a free-standing (001) film of 6 cation layers cut from monoclinic (P21/c) ZrO2 (2×1 cell, bare, doped with 1 N for O and 1 F for O per 54 Å² cell, dopants in the outermost cation layer) was studied in r²SCAN+rVV10 (remark: not checked against measurements), where its ⟨N_cat⟩ of N equals 4, its avg. bond length (N) equals 2.130 angstrom, its average net Bader charge per N atom equals -1.68 e, its ⟨N_cat⟩ of F equals 2, its avg. bond length (F) equals 2.160 angstrom and its average net Bader charge per F atom equals -0.79 e.